Calculated properties

4H-SiC, cadmium on the silicon site, 4H phase, q = -2, Si lattice site with 4 Si–C distances of 1.88–1.89 Å; DFT-r2SCAN; C Bader charge (mean of 4 atoms, 2.2 Å from defect centre) -2.56 e; Si Bader charge (mean of 12 atoms, 3.1 Å from defect centre) 2.74 e
AlN, platinum on the aluminum site, charge +2, spin 1/2, about Cs symmetry, nucleus: N with 3 Al at 1.94 to 1.95 Å and 1 Pt at 1.97 Å, 1.97 Å from the atom with the most spin; PBEsol on HSE06 geometries; isotropic part of the nitrogen-14 hyperfine tensor 0.36 MHz; dipolar hyperfine coupling T of ¹⁴N (A∥ = A_iso + 2T) 4.68 MHz; ¹⁴N NQCC 4.90 MHz; spin-up minus spin-down electron count in the atom's Voronoi cell 0.088 electrons
bare hexagonal La2O3(0001) surface, reacted ClF3 (split into ClF (on La) and 2 × F (on La)), adsorbed at a surface density of 0.83 × 10¹⁴ per cm²; r2SCAN on r2SCAN+rVV10 geometries (remark: other products may be lower); vacuum-level shift upon adsorption (vs. the adsorbate-free surface) 0.52 eV
amorphous In-Ga-Zn-O (In:Ga:Zn = 1:1:4), Ga atom (with a share of the trapped electrons; neighbours O at 1.89, 1.91 and 1.94 Å; nearest metal Zn at 2.56 Å; 1.51 Å from the defect) at an O vacancy with one H 2.1 Å away (charge -1; as H on metal; the missing O was bonded to 1 Ga and 2 Zn; the metals nearest to the vacant site are Ga at 1.5 Å, Zn at 1.6 Å, Zn at 1.9 Å, Ga at 3.3 Å and Zn at 3.4 Å); DFT-r2SCAN (remark: a learned potential made the glass; it may ionize in a larger cell; metals trap two of the electrons, and in HSE06 such forms are almost never as stable as charge +1); number of s electrons gained within the atom's sphere on introducing the defect 0.10
tantalum substituting for copper at the coincidence interface between Al-terminated θ-CuAl2(001) and O-terminated α-quartz SiO2(0001), solute at an Cu site, 2.2 Å from the interface plane, 1.08 nm² of interface per solute atom, matching 3:5 surface unit cells, rotated 15°, SiO2 at 3.5% and -0.4% strain; DFT-r2SCAN (remark: not checked against measurements; an idealized interface, with no sites tried inside the SiO2; the partner has distorted); energy of the segregated solute minus that of the solute on a substitutional site in bulk CuAl2 -0.29 eV
Re (P6_3/mmc), free-standing (0001) nanofilm (thickness 1.78 nm), 8-layer slab at 300 K, current in the [1-100] direction; PBEsol + non-self-consistent spin-orbit coupling on rescaled r2SCAN geometries (remark: not checked against measurements); ballistic conductance normalised to width 23.1 G₀/nm; G_ballistic/A 1.01 ×10¹⁵ S/m²; (G_bal/A)/(G_bal/A)_bulk 1.03; conductivity relative to bulk at the same constant relaxation time 1.08
ZrN (Fm-3m), uniaxial deformation normal to the (111) planes, Poisson effect suppressed; DFT-r2SCAN (remark: past the first instability in r2SCAN); dilatation at 36% applied strain in tension 36.0 %; dilatation at 39% applied strain in tension 39.0 %; dilatation at 42% applied strain in tension 42.0 %; dilatation at 45% applied strain in tension 45.0 %; dilatation at 48% applied strain in tension 48.0 %; dilatation at 51% applied strain in tension 51.0 %
hydroxylated α-Al2O3(0001) slab carrying 15.3 bridging OH groups per square nanometre, reaction O-H* + SiMe2(OMe)2 → O-SiMe2(OMe)* + MeOH (first ligand exchange), computational cell spanning 1.37 nm^2; RPBE//r2SCAN+rVV10 (remark: r2SCAN+rVV10 missed its lab check on barriers; a higher saddle may lie on the way); energy barrier relative to the adsorbed reactants 2.02 eV; transition-state energy relative to the separated reactants 2.25 eV; E_a,rev (from adsorbed products) 1.70 eV; largest energy rise from any state to any later state along the reaction coordinate, including product desorption 2.25 eV
polar o-Hf0.5Zr0.5O2 co-doped on the cation sublattice with Ca (3.12%) and Ta (6.25%), no applied stress, Zr15Hf14Ta2CaO64 quasirandom supercell (one configuration), homogeneous reversal via polar-spacer layer interchange; r2SCAN+rVV10 (remark: not checked against measurements; another path to the same state is lower); barrier height for polarization switching 93.5 meV per formula unit
α-cristobalite SiO2(101) with a single-silanol density of 4.9 nm⁻², band of the antisymmetric Si-O stretch of O bonded to Mg and two Si (one mode per cell) at the reacting site after the step Mg-O-H* + HfCl4 → Mg-O-HfCl3* + HCl (earlier: MgCp2 binds at O-H and loses Cp as CpH, then H2O replaces the grafted group's Cp with OH, releasing CpH), slab model with a cell area of 1.6 nm²; DFT-PBEsol (remark: not checked against measurements; the product may have lower forms; rough, from few k-points); infrared intensity per cell, sum of the two in-plane polarizations 650 km/mol
monoclinic HfO2 (P21/c), C on O's site next to a vacancy of O, on the O site with 4 Hf neighbours at a mean 2.20 Å and the O site with 3 Hf neighbours at a mean 2.08 Å, net spin 1 μB at charge -1 and 0 μB at charge -2, in a metastable form at charge -2; HISS + one-dimensional multiphonon theory with HSE06 coupling (remark: such values missed their lab check badly, and real capture can be far faster); direct multiphonon-emission cross section for conduction-band electron capture at 300 K, q = -1 7.2e-18 cm²
tetragonal SrTiO3, ruthenium on the titanium site, spin magnetic moments of 2 and 1 μB in charge states 0 and -1, respectively; DFT-r2SCAN (remark: depends on the cell's size; may include a distortion of the host itself; such values missed their lab check); emission bandwidth at 0 K for hole capture by a center of charge -1 0.44 eV
the gas-phase ion-pair formation e⁻ + Co(vtms)(CO)2(NO) → Co(CO)2(NO)⁻ + SiMe3(vinyl)⁺ + e⁻, vtms: vinyltrimethylsilane; ωB97M-V//ωB97X-D3(BJ) (remark: not checked against measurements; spin-contaminated); thermochemical threshold E_th(0 K) 8.58 eV
zincblende SiGe, vanadium interstitial, an ordered alloy, charge +2, spin 3/2, about Td symmetry, nucleus: Ge with 4 Si at 2.39 to 2.40 Å, 4.91 Å from the atom with the most spin, mean of 4 alike; DD-PBE0 on HSE06 geometries; spin-up minus spin-down electron count in the atom's Voronoi cell 0.019 electrons
Ge (Fd-3m), C substituting for Ge at the 90° Shockley partial, Burgers vector 1/6⟨112⟩, line along ⟨110⟩, glide plane (111), core structure: glide set, with the single-period reconstruction, one defect per 16.1 Å of line; DFT-r2SCAN (remark: this method missed its lab check in Si); binding energy to the dislocation in charge state 0 (positive = attractive) 0.82 eV
a-In-Zn-O (cation ratio In:Zn = 2:1), O atom (bonded to 2 In and 1 Zn; 3.23 Å from the defect) at interstitial H (charge -1; as H on metal; nearest metals In at 1.8 Å, Zn at 2.2 Å, Zn at 2.5 Å, In at 2.7 Å and In at 3.0 Å); HSE06 on r2SCAN geometries (remark: such values missed their lab check; a learned potential made the glass; usually not the lowest form at this charge; includes a lasting rearrangement of the glass); C_Q (e²qQ/h) of ¹⁷O 5.42 MHz